Calculated properties

fluorinated m-HfO2(-111) at a coverage of 18.3 F atoms nm⁻², N atom (bonded to 2 C and Ta; N-C 1.45 Å, N-Ta 2.04 Å) of intact adsorbed Ta(NMe2)5, areal coverage of 0.76 per square nanometer
functional: r2SCAN on r2SCAN+rVV10 geometries
remark: the surface is metastable, as it has a lower form; a bond of the surface opens
ground-state Bader charge of N: -1.24 e
final-state Bader charge of N, including the core-hole charge: -1.19 e
number of electrons gained by the adsorbate on core-hole formation from Bader analysis, which overestimates the charge transfer: 0.10

bare GaN (10-10) substrate, surface N atom (bonded to 3 Ga, and to Si of the adsorbate; level with the adsorbate-free surface's top heavy atom; one of 2 alike) beside reacted Si2H6 (split into H4Si2 (on N) and 2 × H (on Ga)), areal coverage of 1.01 per square nanometer
functional: r2SCAN on r2SCAN+rVV10 geometries
remark: other products may be lower
ground-state Bader charge of N: -1.88 e
final-state Bader charge of N, including the core-hole charge: -1.51 e